DFT results

tetragonal K$_2$NaMnCl$_6$ [No. 87]; r2SCAN; maximum local spin moment 3.746 μ_B
monoclinic Sr$_2$ScTaO$_6$ [No. 12], Re at the Ta position (Re$_\text{Ta}$), substituted fraction x = 1/4; r2SCAN (remark: doubtful: two programs disagree under PBEsol); maximum local spin moment 1.039 μ_B
trigonal InZnVF$_6$ (11$\bar{2}$0) surface [No. 149], d$_{slab}$ = 5.3 Å; HISS; maximum local spin moment 1.588 μ_B
L12 Pu$_3$Ga (111) surface, d$_{slab}$ = 10.3 Å; PBEsol (remark: not the ground state; doubtful: differences from other cells or methods may come from unequal k-meshes, smearings or other settings); maximum local spin moment 5.221 μ_B
tetragonal Rb$_2$NiCl$_5$ (100) surface [No. 107], d$_{slab}$ = 7.0 Å; LDA; maximum local spin moment 0.633 μ_B
monoclinic VNbO$_4$ (110) surface [No. 15], d$_{slab}$ = 8.8 Å; HSE12; maximum local spin moment 1.633 μ_B
3R-YCuO$_2$, Rh at the Cu position (Rh$_\text{Cu}$), doped with 25% rhodium; r2SCAN (remark: doubtful: differences from other cells or methods may come from unequal k-meshes, smearings or other settings); maximum local spin moment 1.380 μ_B
Mg$_2$Sc$_2$MnS$_6$, (110)-oriented film, ~10 Å thick, indexed on the ordered crystal's axes, outermost S replaced by Te; mBEEF; maximum local spin moment 4.393 μ_B
Cs2MnF2Cl4 [I4/mmm], (100) surface, 13.8 Å film; HISS; maximum local spin moment 2.913 μ_B
KSmF4 [Pnma]; HSE06; maximum local spin moment 4.879 μ_B
Ga2Al6B8CN15 [P1]; PBEsol (remark: doubtful); maximum local spin moment 0.063 μ_B
BaAgSb, (100)-oriented film, ~7 Å thick, indexed on the ordered crystal's axes, outermost Ag replaced by Cu; HISS; maximum local spin moment 0.032 μ_B
Rb2ReFCl5 [I4mm], neutral F vacancy, 36-atom cell; HSE06 (remark: doubtful: the result may have an error that comes from the set-up or the analysis); maximum local spin moment 2.662 μ_B
orthorhombic SrSnO$_3$ [No. 74], Mo at the Sn position (Mo$_\text{Sn}$), substituted fraction x = 1/8; r2SCAN0 (remark: doubtful: differences from other cells or methods may come from unequal k-meshes, smearings or other settings); maximum local spin moment 1.268 μ_B
tetragonal BaCrS$_2$ [No. 129]; HISS; maximum local spin moment 3.459 μ_B
BaLa2FeS5 [I4/mcm]; r2SCAN+rVV10; maximum local spin moment 3.317 μ_B
double perovskite Ca$_2$ScOsO$_6$; PBEsol (remark: not the ground state; doubtful: two programs disagree under PBEsol); maximum local spin moment 1.223 μ_B
monoclinic TiVO$_4$ (001) surface [No. 12], d$_{slab}$ = 6.2 Å; HSE06; maximum local spin moment 0.755 μ_B
orthorhombic Rb$_2$VCl$_3$F [No. 71]; HSE06 (remark: not the ground state); maximum local spin moment 2.437 μ_B
trigonal YNb$_3$Fe$_8$ [No. 156]; HSE06; maximum local spin moment 3.024 μ_B
orthorhombic Cu$_3$GeO$_4$ [No. 31]; HSE12; maximum local spin moment 0.667 μ_B
wurtzite MnSe (10$\bar{1}$0) surface, d$_{slab}$ = 7.2 Å; PBEsol (remark: not the ground state); maximum local spin moment 4.232 μ_B
trigonal BaCo$_2$F$_6$ (11$\bar{2}$0) surface [No. 162], d$_{slab}$ = 8.0 Å; PBEsol; maximum local spin moment 2.596 μ_B
tetragonal Ba$_2$CrO$_3$F (100) surface [No. 129], d$_{slab}$ = 9.8 Å; HISS; maximum local spin moment 2.533 μ_B
güggenite (MgCu$_2$O$_3$), Cr at the Cu position (Cr$_\text{Cu}$), substituted fraction x = 1/16; HSE06; maximum local spin moment 2.591 μ_B
rhombohedral KHoS$_2$ [No. 166]; r2SCAN (remark: not the ground state); maximum local spin moment 3.962 μ_B
tetragonal CaVF$_4$ [No. 109]; r2SCAN; maximum local spin moment 2.429 μ_B
monoclinic MnPtSe$_4$ [No. 12], nanosheet, 1-layer slab; TM (remark: not the ground state); maximum local spin moment 3.059 μ_B
1T-VSe$_2$; sX-LDA; maximum local spin moment 2.094 μ_B
orthorhombic MnZnF$_4$ [No. 30]; PBEsol (remark: not the ground state); maximum local spin moment 4.315 μ_B
VPt$_3$S$_2$Se$_6$, nanosheet; r2SCAN+D3(BJ); maximum local spin moment 1.288 μ_B
monoclinic SrTiVO$_5$ [No. 15], neutral Ti-on-vanadium antisite defect (Ti$_\text{V}$), supercell of 32 atoms; HSE06 (remark: doubtful: differences from other cells or methods may come from unequal k-meshes, smearings or other settings); maximum local spin moment 0.769 μ_B